compound, symmetry, case, theory, mean distance to the closest neighbouring atom [angstrom], separation of the film's two opposite outermost atomic planes [angstrom], shortest interatomic distance [angstrom]
(010) orthorhombic Ge5Si3C2 surface, Imm2, 7.3 Å film, r²SCAN, 2.129, 6.949, 1.844
(100) tetragonal NiRh surface, I4_1/amd, 7.2 Å film, GGA-PBEsol, 2.498, 5.278, 2.488